Computed values

formula & symmetry & system & theory & remark & result \\
\hline
Rh2AgZn3 & P4/mmm, #123 & - & DFT-r2SCAN & - & heat of formation -0.35 eV per atom \\
molybdenum diselenide & Pa-3, #205 & - & DFT-PBEsol & - & D(E) averaged from about 0.4 eV below to about 0.4 eV above E_F 0.622 states/eV per atom; degree of spin polarisation around E_F -12.17 %; largest single-site spin moment (m_max) 1.530 μB \\
ordered Sr0.5Ca0.5Pt4B & P6/mmm, #191 & substitutional C impurity at the B site, C doping level: 25% & DFT-PBEsol & - & D(E) averaged from about 0.4 eV below to about 0.4 eV above E_F 0.495 states/eV per atom \\
KAg2 & P63/mmc & (10-10) surface, 14.9 Å film & DFT (LDA) & - & computed VBM–CBM gap 0.00 eV \\
Cu6NbWTe8 & P-4m2 & neutral Te-on-Cu antisite (site 2 of 3), 32-atom cell, from the pure elements & DFT-HSE06 & doubtful: it includes the strain energy of another functional's geometry & defect formation enthalpy ΔH_f 2.57 eV \\
(11-20)-oriented CaIn2Ge2 surface & P-3m1, #164 & 8.9 Å thick & DFT-r2SCAN & - & E_surf 0.71 J/m2 \\
CaCu2Ge & P63/mmc & (10-10) surface, 10.7 Å film & OFR2 & doubtful: it includes the strain energy of another functional's geometry & E_surf 1.31 J/m2 \\
Sr3Al2SnGe & Imm2, #44 & - & DFT-PBEsol & - & D(E) averaged from about 0.2 eV below to about 0.2 eV above E_F 0.303 states/eV per atom; Hill shear modulus 28.81 GPa; aggregate Young's modulus Y (VRH) 70.11 GPa; Voigt-Reuss-Hill Poisson ratio ν_VRH 0.217; longitudinal wave speed c_L in a polycrystal 4.391 km/s; polycrystalline shear wave velocity 2.641 km/s \\
AgCu3 & P4/mmm, #123 & - & HSE03 & - & D(E) averaged from about 0.2 eV below to about 0.2 eV above E_F 0.232 states/eV per atom \\
SrBiFeTiO6 & R3, #146 & substitutional Se impurity at the O site (next to 1 Fe and 1 Ti), substituted fraction x = 1/24 & DFT-PBEsol & not the ground state & total magnetic moment per cell 20 μB; largest single-site spin moment (m_max) 3.703 μB \\
(101)-oriented Y2RuF2 surface & I4/mmm, #139 & 13.5 Å thick & DFT-r2SCAN & doubtful & D(E) averaged from about 0.2 eV below to about 0.2 eV above E_F 0.376 states/eV per atom \\
Nb2Mo6CN7 & P3m1, #156 & - & BLYP & - & D(E) averaged from about 0.4 eV below to about 0.4 eV above E_F 0.364 states/eV per atom \\